1. Ta7V6 (R-3m): PET-MAD-S 1.6 (machine-learned potential) incompressibility 163 GPa
2. Ti2Pt2InBi (I-42d): r2SCAN+SOC (remark: doubtful) CBM effective mass 0.78 m_e
3. KBa3Nb4O12 (P4/mmm), neutral missing Nb atom (VNb), simulation box of 40 atoms: SG4 average DOS within approximately ±0.4 eV of the Fermi level 0.105 states/eV per atom
4. Ba5Ga2Al3Sn (P-6m2), neutral missing Sn atom (VSn), simulation box of 44 atoms: r2SCAN meta-GGA (remark: doubtful) average DOS within approximately ±0.4 eV of the Fermi level 0.342 states/eV per atom
5. SrMoO3 (Imma): MS1 volume per atom 13 Å³ per atom
6. TaTi4C5 (I4/m), (001) surface, 8.7 Å film: DFT-LDA (remark: doubtful: it includes the strain energy of another functional's geometry) surface energy 2.2 J m⁻²
7. (110)-oriented Ti3WRu2 surface (P4/mmm), 8.7 Å thick: DFT (PBEsol) average DOS within approximately ±0.2 eV of the Fermi level 1.038 states/eV per atom
8. ordered MnSi0.25Ge0.75 (R3): DFT (PBEsol) net magnetic moment μ 0.5 μB/atom